Crystal; Space group; System; Theory; Remark; Lattice thermal conductivity at 300 K (with only the defect's mass change) [W/(m K)]
4H-silicon carbide; P6₃mc, #186; Nb substituting for C, 4H polytype, C k site, charge state +1, Nb relaxed off-site, free-carrier scattering neglected, defect concentration 1×10²⁰ cm⁻³, directionally averaged; PBEsol (partly with r2SCAN force constants) + T-matrix and Boltzmann transport; "the same calculation in r2SCAN missed its lab check on dopants that give free carriers; from a small supercell, whose images affect the defect strongly"; 167